Calculated properties

## InAuPdPt (space group No. 25)
PBEsol results
DOS within ~0.2 eV of E_F: 0.288 states/eV per atom
Fermi velocity averaged over the Fermi surface: 8.297 10⁵ m/s